Simulation summary

According to B3LYP-D4/C-PCM with no outer waters, the [Bi(C6H5N3)(OH)(H2O)6]2+ cation in aqueous media (distorted dodecahedral, singlet, ligand bound by 1 ring N, protonated at ring N; ligand, in any protonation state: benzotriazole) has a bismuth–ring nitrogen bond length of 2.822 Å, a bismuth–hydroxide bond length of 2.158 Å, a length of the shortest Bi–OH₂ bond of 2.508 Å and a longest Bi–water bond distance of 2.941 Å.

At the RPBE//rev-vdW-DF2 level, the decomposition of surface-bound CF3C(O)2CHC(O)O to surface-bound CF3C(O)2CHCO and oxygen adatom on Cu(111) (remark: not checked against measurements) shows a reaction energy at infinite separation of the adsorbed species of 0.11 eV.

According to detailed balance with unit sticking on rev-vdW-DF2, atomic F adsorbed on Si-terminated Mo3Si(110) (remark: this method missed its lab check on binding energies) has a log10 k_des(200 °C) in s⁻¹ of -39.3, a log10 k_des(300 °C) in s⁻¹ of -29.9 and a log10 k_des(400 °C) in s⁻¹ of -23.3.

At the rev-vdW-DF2 on r2SCAN+rVV10 geometries level, the reaction C=C + HF → C(F)-CH of one molecule with one C=C bond in hydrogenated amorphous carbon (a-C:H) with 36% H (modelled as C96H54) (at one 1.35 Å bond picked for a low transition state, with the attacked C bonded to 3 C, and the double bond's other C to 3 C at angles of 109° and 115° to the bond) (remark: the same calculation in r2SCAN+rVV10 missed its lab check on reaction energies; the glass is a bond-switching model) shows a reaction energy relative to the gas-phase molecule and the pristine glass (negative = exothermic) of 0.02 eV.

According to r2SCAN, tin at the boron position in c-boron nitride (remark: this charge state isn't settled) has a closest tin–nitrogen distance, charge state 0 of 1.90 Å and an off-centre displacement of the Sn atom at charge 0 of 0.13 Å.

At the r2SCAN on HSE06 geometries level, B on Si's site next to a vacancy of Si in zinc-blende SiGe (space group F-43m) (an ordered alloy, charge 0, spin 1/2, about Cs symmetry, nucleus: Ge with 3 Si at 2.40 to 2.41 Å, with the most spin) (remark: the isotropic part lacks core polarization) shows a ⁷³Ge Fermi contact hyperfine interaction of -157 MHz and a uniaxial part (A∥ − A_iso)/2 of the Ge-73 hyperfine tensor of -18.3 MHz.

According to LDA, zinc blende AlN co-doped with 12.5% Mg and 4.17% Mo on the cation sites (stress-free, Al40Mg6Mo2N48 SQS supercell, one configuration) (remark: not checked against measurements) has an a-axis lattice constant of 4.399 Å.

At the harmonic transition-state theory on rev-vdW-DF2 level, the decomposition of surface-bound CH2C(C)C(C)CH2O to surface-bound CH2C(C)C(C)CHO and hydrogen adatom on Ru(0001) (remark: this method missed its lab check on barriers) shows a log₁₀ of the forward rate constant k_f (s⁻¹) at 200 °C of 5.0, a log₁₀ of the forward rate constant k_f (s⁻¹) at 300 °C of 6.4, a log₁₀ of the forward rate constant k_f (s⁻¹) at 400 °C of 7.5 and a log10 of the site-normalized backward rate constant in s⁻¹ at unit coverages, 300 °C of 2.7.

According to r2SCAN+rVV10, the reaction MoO2Cl2 → MoO2Cl* + Cl* (dissociative adsorption) on bare ZrO2(-111) slab of the monoclinic polymorph (1.33 nm² simulation cell) has a new Mo-O bond length in the product of 2.31 Å and a new Cl-Zr bond length in the product of 2.46 Å.

At the ωB97M-V//ωB97X-D3(BJ) level, the reaction La(OH)3⁺(g) → La(OH)2(g) + OH⁺(g) (remark: not checked against measurements) shows a reaction energy for dissociation at 0 K of 9.06 eV.

According to HSE06, interstitial Fe in wurtzite GaN (space group P63mc) (charge +1, spin 3/2, about C3v symmetry, nucleus: N with 4 Ga at 1.95 to 2.00 Å, 2.47 Å from the atom with the most spin, mean of 3 alike) has a ¹⁴N principal hyperfine coupling constant (smallest in magnitude) of 4.45 MHz, a ¹⁴N A-tensor eigenvalue of intermediate magnitude of 4.71 MHz, a principal ¹⁴N hyperfine coupling constant of largest magnitude of 6.89 MHz and a core-polarization contribution to the ¹⁴N isotropic hyperfine coupling constant of -0.32 MHz.

At the rev-vdW-DF2//r2SCAN+rVV10 level, the etch step *AuF2 + *F → AuF3(g) (the Au is an adatom, and takes F from the terrace) on Au(111) with 7.7 F per nm² on its terrace (1.16 nm² cell) (remark: not checked against measurements) shows an E_rxn to the isolated products of 1.77 eV, a reaction energy to the adsorbed products, before desorption of 0.29 eV, an energy of the desorbed gaseous product relative to its adsorbed state of 1.49 eV, a reaction energy to the adsorbed product in its most stable configuration found of 0.06 eV and a desorption energy of the gaseous product from its lowest adsorbed form found of 1.71 eV.

According to HSE06 ΔSCF, a Si atom (bonded to 1 O at 1.64 Å, 1 F at 1.66 Å and 2 Si at 2.33 Å; bonded to the added F; 1.3 Å into the Si from the interface) at a regular Si-Si bond with added F (charge +1; 1.2 Å into the Si from the interface) in a stack of nitrided SiO2/Si(001) (remark: atoms' shifts narrowly missed their lab check; one small model of the interface; the frozen core made Si's shifts 12% too large in test molecules) has a ΔE_B(Si 2p) referenced to the mean E_B inside the Si without the defect of 2.71 eV.

At the r2SCAN+rVV10//rev-vdW-DF2 level, the reaction Mo(Cp)* → Mo* + (Cp)* on Si-terminated hexagonal MoSi2(10-11) (remark: the same calculation in rev-vdW-DF2 missed its lab check; only an estimate, as no saddle converged) shows a forward barrier E_a,fwd, referenced to the adsorbed reactant of 2.60 eV.

According to r2SCAN with HSE06 band edges, vanadium at the aluminum position in α-aluminum oxide (space group R-3c) (Δμ_i = 0 for all elements, relative to the elemental phases) (remark: not checked against measurements) has an E_form (E_F at midgap) of 2.15 eV and a stable charge state q at midgap E_F of 0.00 e.

At the r2SCAN level, an In atom (neighbours O at 2.05, 2.09, 2.10, 2.13 and 2.54 Å; nearest metal Ga at 3.08 Å; 5.06 Å from the defect) at an O vacancy (charge +1; the missing O was bonded to 3 Ga; nearest metals Ga at 2.0 Å, Ga at 2.1 Å, Ga at 2.4 Å, Ga at 2.8 Å and Ga at 3.3 Å) in a-InGaO (In:Ga = 1:2) (remark: not checked against measurements; a learned potential made the glass; this method's Ga and In couplings were 30 to 70% too small in two measured radicals; the isotropic part lacks core polarization; this form is never the stable one in HSE06) shows an isotropic ¹¹⁵In HFCC of 254 MHz, a principal ¹¹⁵In hyperfine coupling constant of least magnitude of 249 MHz, a principal hyperfine parameter A_ii of ¹¹⁵In (second largest in magnitude) of 249 MHz and a principal hyperfine parameter A_ii of ¹¹⁵In (largest in magnitude) of 264 MHz.

At the HSE06 level, a carbon interstitial in alpha-quartz silicon dioxide (space group P3_221) (charge -1, spin 1/2, about C1 symmetry, nucleus: C with 1 O at 1.33 Å and 2 Si at 1.81 Å, part of the defect and with the most spin) shows a ¹³C hyperfine tensor eigenvalue with the smallest absolute value of -16.0 MHz, an intermediate-magnitude principal value of the ¹³C hyperfine tensor of -16.2 MHz, a largest-magnitude principal component of the carbon-13 HFC tensor of 151 MHz and a core-polarization contribution to the ¹³C isotropic hyperfine coupling constant of -63.4 MHz.

According to optB88-vdW//rev-vdW-DF2, the decomposition of surface-bound CCH2CH2CHCCH2CHC to surface-bound CCH2CH2CCCH2CHC and hydrogen adatom on Ir(211) (remark: the same calculation in rev-vdW-DF2 missed its lab check) has a forward barrier E_a,fwd, referenced to the adsorbed reactant of 1.18 eV.

At the r2SCAN + SOC + Boltzmann transport level, B1 lutetium monosulfide (remark: the same calculation in r2SCAN missed its lab check; the phonons aren't converged; the mean free path is too short for Boltzmann transport to be reliable) shows a λ_mfp at 295 K, from ρλ/ρ_e-ph of 3.42 nm and a current-weighted average mean free path of electrons at 295 K of 3.50 nm.

According to scalar-relativistic r2SCAN, an isolated neutral He–Tl atom pair (ΔE = E_pair − ΣE_atom, lowest electronic state identified) (remark: not checked against measurements) has an interatomic potential at 0.1 Å of 9838.6 eV, an interatomic potential at 0.125 Å of 6696.9 eV, an interatomic potential at 0.15 Å of 4760.7 eV, an interatomic potential at 0.2 Å of 2646.0 eV, an interatomic potential at 0.25 Å of 1634.4 eV and an interatomic potential at 0.3 Å of 1085.0 eV.

According to PBEsol on rescaled r2SCAN geometries, osmium (space group P6_3/mmc) (remark: not checked against measurements) has an area-normalized bulk ballistic conductance G_bal/A along [1-100] at room temperature of 1.14 ×10¹⁵ S/m².

According to B2GP-PLYP-D3(BJ)//ωB97X-D3(BJ), gaseous Ir(CO)(NO) (name: carbonyl(nitrosyl)iridium) (remark: not checked against measurements) has a vertical photodetachment energy of the anion of 2.11 eV.

According to ωB97M-V//ωB97X-D3(BJ), gaseous TiCp(NMe2) (name: (cyclopentadienyl)(dimethylamido)titanium) (remark: not checked against measurements) has a first vertical ionization energy of 5.86 eV and a first adiabatic ionization energy (cation relaxes to a rearranged structure) of 5.62 eV.

According to ωB97M-V//ωB97X-D3(BJ), the gas-phase dissociative electron attachment e⁻ + AlMe2(iPr) → AlMe2 + iPr⁻ (remark: not checked against measurements) has a reaction threshold energy from thermochemistry at 0 K of 3.44 eV.